{"formula": "TaHf3O", "sg": "Pm-3m", "xc": "MACE-MPA-0 (machine-learned potential)", "incompressibility [GPa]": 202}
{"formula": "TiNbMoZn", "sg": "P4mm", "xc": "PET-OMat-S (machine-learned potential)", "incompressibility [GPa]": 142}
{"formula": "CdCsP", "sg": "P63/mmc", "xc": "GAM", "incompressibility [GPa]": 25}
{"formula": "chalcopyrite silver indium sulfide", "experiment": "bulk modulus = 54.1 GPa (chalcopyrite)", "xc": "PET-OMAD-S (machine-learned potential)", "incompressibility [GPa]": 61}
{"formula": "MgTaIr2", "sg": "P4/mmm", "xc": "GGA-PBEsol", "incompressibility [GPa]": 174}
{"formula": "Nb4InGaC2", "sg": "P-6m2", "xc": "MACE-MPA-0 (machine-learned potential)", "incompressibility [GPa]": 162}
{"formula": "Al2InNP2", "sg": "P3m1", "xc": "GGA-PBEsol", "incompressibility [GPa]": 96}
{"formula": "CrGe2", "sg": "I4/mmm", "xc": "GGA-PBEsol", "incompressibility [GPa]": 162}
{"formula": "Sc4InN5", "sg": "I4/m", "xc": "GGA-PBEsol", "incompressibility [GPa]": 205}
{"formula": "AlOsMn", "sg": "P4/nmm", "xc": "r²SCAN", "incompressibility [GPa]": 259}
{"formula": "Al3Rh2Nb", "sg": "P4/mmm", "xc": "PET-OMat-S (machine-learned potential)", "incompressibility [GPa]": 167}
{"formula": "CaAg3Si2", "sg": "Cmmm", "xc": "PET-OMAD-S (machine-learned potential)", "incompressibility [GPa]": 86}